Computed values

Si, substitutional Co atom (Co_Si), charge -2, spin 3/2, about Td symmetry, nucleus: Si with 4 Si at 2.35 to 2.36 Å, 3.84 Å from the atom with the most spin, mean of 12 alike by HSE06 (remark: sensitive to the k-mesh) => net spin on the atom (in its Voronoi cell) 0.018 electrons, net s spin on the atom (in its PAW sphere) 0.002 electrons, net p spin on the atom (in its PAW sphere) 0.003 electrons, net d spin on the atom (in its PAW sphere) 0.002 electrons
InP (F-43m), Si on In's site at the coherent twin boundary on (111), a rotation twin, charge +1 by r²SCAN (VASP) => Bader charge of Si (on the site nearest the fault plane) 1.7 e, shortest Si-P distance (on the site nearest the fault plane) 2.309 Å, displacement of Si off its site (on the site nearest the fault plane) 0.00 Å, Bader charge of Si (far from the fault) 1.8 e, shortest Si-P distance (far from the fault) 2.304 Å, displacement of Si off its site (far from the fault) 0.00 Å
W(110) (clean surface), inhibitor layer of iodoethane (bound by EtI → C2H4* + I* + ½ H2), in-plane cell area 1.48 nm² by RPBE//r²SCAN+rVV10 (remark: r2SCAN+rVV10 missed its lab check on layers' densities and losses; the first product reacted further) => saturation coverage (until sites run out or further molecules gain over 1.7 eV less than the first) 2.7 molecules per nm²
a (110) superlattice of rutile TiO2 and ZrO2, 1 and 3 cation planes in turn, stress-free, space group Pm, the ideal rutile cell's axes a ≤ b by PBEsol on r²SCAN+rVV10 geometries (remark: not checked against measurements) => mean Born effective charge of O along a -2.77 e, mean Born effective charge of O along b -2.77 e, mean Born effective charge of O along c -3.14 e
peroxide defect formed by hole self-trapping (charge state +2) in amorphous In-Ga-Zn-O (In:Ga:Zn = 10:1:1), within a few angstroms of a valence-band-edge oxygen atom, originally with indium neighbors at 2.04, 2.06 and 2.11 Å, Fermi energy at the conduction band edge, with respect to the perfect film by DD-PBE0 (remark: a learned potential made the glass; not checked against measurements, and a related check on crystals missed; one site in one model) => formation energy (charge +2) 2.71 eV
gaseous Ti(MeCp)Cl3, name: trichloro(methylcyclopentadienyl)titanium by ωB97M-V//ωB97X-D3(BJ) => Ti 3d share of the extra electron's orbital in the relaxed anion 74 %, Cl 3p share of the extra electron's orbital in the relaxed anion 15 %, C 2p share of the extra electron's orbital in the relaxed anion 4 %, share of the extra electron's orbital in the relaxed anion that lies outside the free atoms' occupied shells 7 %, root-mean-square radius of the extra electron's orbital in the relaxed anion 1.4 Å
amorphous SiO2 with 4.1 OH per nm², reaction O-H* + AlMe2(OiPr) → O-AlMe(OiPr)* + CH4 (AlMe2(OiPr) = isopropoxodimethylaluminium) at a full inhibitor layer of (dimethylamino)trimethylsilane (bound by SiMe3(NMe2) + H* → SiC3H9* + C2H7N; 2.8 per nm²), less one molecule per cell,, 1.45 nm² cell by rev-vdW-DF2//r²SCAN+rVV10 (remark: not checked against measurements; one patch of a glass that a learned potential made; the separated products may be too high; the slab has a lower form) => reaction energy (from the separated reactants to the separated products) -1.87 eV
reaction SiCH3* → CH3* + Si* on Si-terminated PtSi(011) (axes b < a < c) by harmonic transition-state theory on rev-vdW-DF2 (remark: this method missed its lab check on barriers) => log10 of the forward rate constant in s⁻¹ (200 °C) -1.9, log10 of the forward rate constant in s⁻¹ (300 °C) 0.7, log10 of the forward rate constant in s⁻¹ (400 °C) 2.6, log10 of the backward rate constant in s⁻¹ (300 °C, per site at unit coverages) -2.3
hydroxylated α-Al2O3(0001) (15.3 bridging OH/nm²), Si atom (in C6H15O3Si; bonded to 3 O, and to O of the surface) of the adsorbed product of the step O-H* + Si(OEt)4 → O-Si(OEt)3* + EtOH, coverage 0.73 × 10¹⁴ cm⁻² by r²SCAN ΔSCF on r²SCAN+rVV10 geometries (remark: not checked against measurements; the product may have lower forms) => core-level Si 2p3/2 binding-energy shift (relative to Si bonded to 4 O in gaseous Si(OEt)4) -0.69 eV, initial-state part of the Si 2p3/2 shift (relative to Si bonded to 4 O in gaseous Si(OEt)4) 0.16 eV, final-state (screening) part of the Si 2p3/2 shift (relative to Si bonded to 4 O in gaseous Si(OEt)4) -0.85 eV
Ti–O bond cleavage in Ti(OH)3-OTi(OH)3 (TiO2 cluster model) by HF2⁻ and NH4⁺ in aqueous solution, via initial addition of the incoming ligand to the metal, 1 M etchant as a preformed complex, 3 added explicit waters by ωB97M-V/SMD//B3LYP-D4 (remark: this method missed its lab check; includes the metal's uptake of water; the metal may hold too few waters; forms with a further bridge, which can be much lower, were left out) => Gibbs energy of the product complex relative to the separated reactants (25 °C) -17.0 kJ/mol
an adatom of O on free-standing monolayer 1T-PtSe2 by dielectric-dependent range-separated hybrid r²SCAN => most stable charge with Fermi level in mid gap 0.00 e, only stable charge 0.00 e
H monomer on Cu(111) by RPBE (remark: not checked against measurements) => adsorption energy from the free atom (negative if bound) -2.351 eV
bare C54-TiSi2(001), surface Ti atom (bonded to 8 Si, and to N of the adsorbate; 0.2 Å above the adsorbate-free surface's top heavy atom; one of 2 alike) beside intact adsorbed HfCp(NMe2)3, coverage 0.64 per nm² by PBEsol ΔSCF on r²SCAN+rVV10 geometries (remark: its lab check passed, but had no case like this; the thin slab distorts; the surface is metastable, as it has a lower form; partly dissociated, with a bond stretched by over 18%) => core-level Ti 2p3/2 binding-energy shift (relative to the substrate's own line) 0.69 eV
low-density a-InGaZnO4 (ρ = 4.75 g/cm³), Ga atom (bonded to 4 O; 3.97 Å from the defect) at an O vacancy (charge 0; the missing O was bonded to 2 Ga and 1 Zn; nearest metals Ga at 2.1 Å, Ga at 2.4 Å, Zn at 2.6 Å, In at 3.6 Å and In at 3.6 Å) by r²SCAN (remark: not checked against measurements; a learned potential made the glass; with the core hole its sign may differ) => initial-state Ga 1s binding-energy shift (relative to its element's mean in the defect-free film) 0.21 eV, initial-state Ga 1s binding-energy shift (relative to the same atom without the defect) 0.05 eV
BCl3 on clean α-MoO3(010), coverage 0.77 × 10¹⁴ cm⁻², molecular state by rev-vdW-DF2//r²SCAN+rVV10 (remark: not checked against measurements) => adsorption energy (negative if bound) -0.24 eV
decomposition of surface-bound CH into carbon and H adatoms on Pt(111) by harmonic transition-state theory on rev-vdW-DF2 (remark: this method missed its lab check on barriers) => log10 of the forward rate constant in s⁻¹ (200 °C) 1.6, log10 of the forward rate constant in s⁻¹ (300 °C) 3.6, log10 of the forward rate constant in s⁻¹ (400 °C) 5.1, log10 of the backward rate constant in s⁻¹ (300 °C, per site at unit coverages) 6.4
3C-SiC, C-site Sc (Sc_C), q = +1, Sc displaced from the lattice site on relaxation, similar to a vacancy–interstitial complex by PBEsol (partly with r²SCAN force constants) + T-matrix (remark: not checked against measurements; the defect's scattering is probably a little low; a weak resonance can come from the cell's size; from a small supercell, whose images affect the defect strongly) => resonant phonon-scattering frequency 5.7 THz
thermally driven ALD of Mo on Mo(110) with molybdenum 2,4-pentanedionate, Mo(C5H7O2)3, followed by B2H6, doses: 10 Pa for 2 s then 100 Pa for 10 s, with 5 s purges, acac: acetylacetonate by a mean-field microkinetic model on r²SCAN+rVV10//rev-vdW-DF2 (worse than guessing on published processes) (remark: this model missed its lab check; the precursor already loosens a ligand as it lands; the model has no sink for the precursor's carbon, so any that stays limits growth; no growth of Mo, with solid MoB2 favoured; that may be false, as this functional puts deposition too far uphill) => net Mo growth per cycle (100 °C) 0.00 atoms/nm²
Re substituting for W in free-standing monolayer 2H-WTe2 by HSE06 (remark: such sites, shapes and spins missed their lab check) => net spin moment (charge -1) 0.0 μB, distance from the Re atom to its nearest neighbour, Te (charge -1) 2.61 Å, Bader charge of the Re atom (charge -1) 0.13 e
amorphous oxide with a metal composition of In:Ga:Zn = 3:1:2, O atom (bonded to 2 In and 1 Zn at 1.93 to 2.09 Å), undefected host, quenched structure no. 2 by HSE06 on r²SCAN geometries (remark: such values missed their lab check; a learned potential made the glass) => quadrupole coupling C_Q of ¹⁷O 5.41 MHz
breaking of the Al-N bond in a cluster model of AlN, Al(OH)2(H2O)-NHAl(OH)2(H2O), on reaction with OH⁻ in the aqueous phase, 1 M etchant, +3 explicit H2O, hydrolytic cleavage by DLPNO-CCSD(T)/CBS//B3LYP-D4 plus ωB97M-V/SMD solvation (remark: this method missed its lab check; the metal has fewer neighbors than in many solids, so may react far more easily than its film; the metal may hold too few waters; ωB97M-V's barriers on metals are below measured ones; forms with a further bridge, which can be much lower, were left out) => Gibbs energy barrier at 25 °C (largest rise from the reactants or any minimum reached first) 53.8 kJ/mol, log10 of the Eyring rate per bond in s⁻¹ (25 °C, 1 mol/L of etchant) 3.4
an isolated pair of neutral Sr and Lu atoms, lowest electronic state found by scalar-relativistic r²SCAN => highest occupied orbital energy (0.35 Å apart) -2.67 eV, highest occupied orbital energy (0.4 Å apart) -3.29 eV, highest occupied orbital energy (0.45 Å apart) -4.05 eV, highest occupied orbital energy (0.5 Å apart) -4.00 eV, highest occupied orbital energy (0.6 Å apart) -4.10 eV, highest occupied orbital energy (0.7 Å apart) -4.17 eV
inward hopping of O at the Si termination of NiSi2(111), θ_O = 2.0 atoms/nm², lowest surface minimum → lowest subsurface minimum ≤ 2.58 Å deep by RPBE + harmonic transition-state theory on rescaled rev-vdW-DF2 geometries and vibrations (remark: not checked against measurements) => log10 of the rate constant in s⁻¹ (200 °C) -8.0, log10 of the rate constant in s⁻¹ (300 °C) -4.4, log10 of the rate constant in s⁻¹ (400 °C) -1.9
the coincidence interface of Cu(111) with N-terminated WC-type TaN(0001), matched at 4:3 surface cells, rotated by 30°, TaN strained by -0.6% and -0.6% by r²SCAN+rVV10 (remark: the same calculation in r2SCAN missed its lab check; an idealized interface; the parted face is only metastable) => work of adhesion 3.08 J/m²